Calculated properties

[Boltzmann equation in r2SCAN] tetragonal YOF: relative coherence contribution to the lattice thermal conductivity at 300 K (BTE, r2SCAN) = 9.00 %, max-to-min anisotropy ratio of the phonon thermal conductivity at 300 K from r²SCAN BTE calculations = 1.77, lattice thermal conductivity along the least conductive direction at 300 K (BTE, r2SCAN) = 3.84 W/mK, mean phonon Γ/ω (r2SCAN, 300 K) = 5.0 %, r2SCAN direction-averaged lattice thermal conductivity κL at 300 K = 5.81 W/mK
[Boltzmann equation in r2SCAN+rVV10] ordered Cd₀.₅Zn₀.₅Sb₂ (P2₁2₁2₁): relative coherence contribution to the lattice thermal conductivity at 300 K (BTE, r2SCAN) = 2.59 %, max-to-min anisotropy ratio of the phonon thermal conductivity at 300 K from r²SCAN BTE calculations = 1.28, lattice thermal conductivity along the least conductive direction at 300 K (BTE, r2SCAN) = 2.76 W/mK, average phonon broadening relative to mode frequency at 300 K from the BTE with the r2SCAN functional = 1.46 %, direction-averaged lattice contribution to the thermal conductivity at 300 K from Boltzmann transport theory at the r2SCAN level = 3.25 W/mK
[Boltzmann equation in r2SCAN] NiPtO3 (P21/c): relative coherence contribution to the lattice thermal conductivity at 300 K (BTE, r2SCAN) = 1.02 %, average phonon broadening relative to mode frequency at 300 K from the BTE with the r2SCAN functional = 0.75 %
[Boltzmann equation in r2SCAN] Zn₂CdO₃ (Cc): relative coherence contribution to the lattice thermal conductivity at 300 K (BTE, r2SCAN) = 2.11 %, max-to-min anisotropy ratio of the phonon thermal conductivity at 300 K from r²SCAN BTE calculations = 1.19, lattice thermal conductivity along the least conductive direction at 300 K (BTE, r2SCAN) = 9.23 W/mK, average phonon broadening relative to mode frequency at 300 K from the BTE with the r2SCAN functional = 1.04 %, direction-averaged lattice contribution to the thermal conductivity at 300 K from Boltzmann transport theory at the r2SCAN level = 10.18 W/mK
[Boltzmann equation in r2SCAN+rVV10] CeBa₃Se₇ (Imm2): relative coherence contribution to the lattice thermal conductivity at 300 K (BTE, r2SCAN) = 9.55 %, max-to-min anisotropy ratio of the phonon thermal conductivity at 300 K from r²SCAN BTE calculations = 1.46, lattice thermal conductivity along the least conductive direction at 300 K (BTE, r2SCAN) = 1.13 W/mK, average phonon broadening relative to mode frequency at 300 K from the BTE with the r2SCAN functional = 1.91 %, direction-averaged lattice contribution to the thermal conductivity at 300 K from Boltzmann transport theory at the r2SCAN level = 1.36 W/mK
[Boltzmann equation in r2SCAN+rVV10] In₂CaSe₄ (Cccm): relative coherence contribution to the lattice thermal conductivity at 300 K (BTE, r2SCAN) = 11.74 %, max-to-min anisotropy ratio of the phonon thermal conductivity at 300 K from r²SCAN BTE calculations = 2.20, lattice thermal conductivity along the least conductive direction at 300 K (BTE, r2SCAN) = 0.89 W/mK, average phonon broadening relative to mode frequency at 300 K from the BTE with the r2SCAN functional = 3.31 %, direction-averaged lattice contribution to the thermal conductivity at 300 K from Boltzmann transport theory at the r2SCAN level = 1.25 W/mK, average lattice thermal conductivity at 300 K for a grain size of 20 nm (r2SCAN+rVV10) = 0.730 W/mK
[Boltzmann equation in r2SCAN+rVV10] W₂TeSeS₂ (Amm2): relative coherence contribution to the lattice thermal conductivity at 300 K (BTE, r2SCAN) = 0.68 %, average phonon broadening relative to mode frequency at 300 K from the BTE with the r2SCAN functional = 0.22 %, isotropically averaged lattice contribution to the thermal conductivity at 300 K (vdW-corrected r2SCAN) = 29.02 W/mK
[Boltzmann equation in r2SCAN+rVV10] CsSbTe₄ (P2₁/c): relative coherence contribution to the lattice thermal conductivity at 300 K (BTE, r2SCAN) = 55.51 %, max-to-min anisotropy ratio of the phonon thermal conductivity at 300 K from r²SCAN BTE calculations = 1.48, lattice thermal conductivity along the least conductive direction at 300 K (BTE, r2SCAN) = 0.19 W/mK, average phonon broadening relative to mode frequency at 300 K from the BTE with the r2SCAN functional = 7.56 %, isotropically averaged lattice contribution to the thermal conductivity at 300 K (vdW-corrected r2SCAN) = 0.23 W/mK
[Boltzmann equation in r2SCAN] WSc₂O₆ (P4₂/mnm): relative coherence contribution to the lattice thermal conductivity at 300 K (BTE, r2SCAN) = 6.16 %, max-to-min anisotropy ratio of the phonon thermal conductivity at 300 K from r²SCAN BTE calculations = 1.09, lattice thermal conductivity along the least conductive direction at 300 K (BTE, r2SCAN) = 9.58 W/mK, average phonon broadening relative to mode frequency at 300 K from the BTE with the r2SCAN functional = 2.29 %, direction-averaged lattice contribution to the thermal conductivity at 300 K from Boltzmann transport theory at the r2SCAN level = 10.15 W/mK
[Boltzmann equation in r2SCAN+rVV10] ordered Ga₀.₂Al₀.₈Sb (Imm2): relative coherence contribution to the lattice thermal conductivity at 300 K (BTE, r2SCAN) = 0.46 %, max-to-min anisotropy ratio of the phonon thermal conductivity at 300 K from r²SCAN BTE calculations = 1.28, lattice thermal conductivity along the least conductive direction at 300 K (BTE, r2SCAN) = 32.62 W/mK, average phonon broadening relative to mode frequency at 300 K from the BTE with the r2SCAN functional = 0.32 %, isotropically averaged lattice contribution to the thermal conductivity at 300 K (vdW-corrected r2SCAN) = 37.02 W/mK
[Boltzmann equation in r2SCAN+rVV10] Ge₂Te₃ (P1): relative coherence contribution to the lattice thermal conductivity at 300 K (BTE, r2SCAN) = 19.00 %, max-to-min anisotropy ratio of the phonon thermal conductivity at 300 K from r²SCAN BTE calculations = 2.17, lattice thermal conductivity along the least conductive direction at 300 K (BTE, r2SCAN) = 0.26 W/mK, average phonon broadening relative to mode frequency at 300 K from the BTE with the r2SCAN functional = 2.10 %, direction-averaged lattice contribution to the thermal conductivity at 300 K from Boltzmann transport theory at the r2SCAN level = 0.42 W/mK
[Boltzmann equation in r2SCAN+rVV10] In₅Tl₆AuCs₈ (C2/c): relative coherence contribution to the lattice thermal conductivity at 300 K (BTE, r2SCAN) = 35.95 %, max-to-min anisotropy ratio of the phonon thermal conductivity at 300 K from r²SCAN BTE calculations = 1.07, lattice thermal conductivity along the least conductive direction at 300 K (BTE, r2SCAN) = 0.20 W/mK, average phonon broadening relative to mode frequency at 300 K from the BTE with the r2SCAN functional = 5.77 %, isotropically averaged lattice contribution to the thermal conductivity at 300 K (vdW-corrected r2SCAN) = 0.21 W/mK